Simulation summary

Compound, Case, Theory, Remark, Initial-state Zn 1s core-level shift (CLS) from the mean Zn binding energy in the defect-free film [eV], "Zn 1s binding energy shift without final-state effects, relative to the same atom in the absence of the defect [eV]"
amorphous InGaZnO4 of low density (4.75 g/cm³), "Zn atom (bonded to 4 O; 3.24 Å from the defect) at interstitial H (charge -1; as a hydroxyl; nearest metals Zn at 2.5 Å, Zn at 2.5 Å, Zn at 3.2 Å, Ga at 3.6 Å and In at 3.6 Å)", r²SCAN, "not checked against measurements; a learned potential made the glass; metals trap two of the electrons, and in HSE06 such forms are almost never as stable as charge +1; without the cell's charged background, about 0.2 eV higher per unit of positive charge; with the core hole its sign may differ", -0.52, -0.15